Calculations on Ru solute at the Σ17(410)[001] STGB in fcc Cu (substitutional (Cu replaced), solute loading 1.26 atoms per nm²) with LDA + Landauer transport (remark: the same calculation in r2SCAN missed its lab check on pure metals' clean boundaries; what a magnetic solute adds depends strongly on the functional; the functionals differ on the solute's moment; may not be converged; its magnetic state is unsure) yield a spin-up channel area-specific resistance of 0.602 fΩ m² and a specific resistance, ↓ spin channel only of 0.602 fΩ m².